DFT results

At the r2SCAN+rVV10 level, monoclinic HgCaI4 [P2/m] shows a theoretical bandgap of 1.5 eV.